When Cr on a lattice site (Cr_C) in carbon (C) (Fd-3m, cubic) (charge 0, spin 1, about Td symmetry, nucleus: C with 4 C at 1.54 to 1.55 Å, 4.38 Å from the atom with the most spin, mean of 12 alike) is calculated with r2SCAN on HSE06 geometries (remark: in a test radical the isotropic part was over 25% off the all-electron value), the ¹³C Fermi contact term a is 0.33 MHz and the b(¹³C) (where A∥ = a + 2b) is 0.22 MHz. When a Cr substitutional on Si (Cr_Si) in 3C-silicon carbide (F-43m, cubic) (3C polytype, charge 0, spin 1, about Td symmetry, nucleus: C with 3 Si at 1.88 Å and 1 Cr at 1.95 Å, 1.95 Å from the atom with the most spin, mean of 4 alike) is calculated with PBEsol on HSE06 geometries, the ¹³C Fermi contact term a is -15.7 MHz, the b(¹³C) (where A∥ = a + 2b) is -0.36 MHz and the spin density integrated over the atom's Voronoi cell is -0.022 electrons.